Calculated properties

Ca2Mg2As2O (I4/mmm) by HSE -> theoretical band gap 1.74 eV